When N on O's site with added H near the interface of amorphous SiO2 on amorphous InGaZnO4 (model 2) (1.5 Å into the amorphous InGaZnO4 from interface 1) is calculated with r²SCAN (remark: one site in one model; the defect moves or rebonds away from this site; an unsure charge correction; not checked against measurements), the binding energy (positive if bound) relative to interstitial H 5.0 Å into the amorphous InGaZnO4 (Fermi level at mid-gap of amorphous InGaZnO4) is 0.20 eV.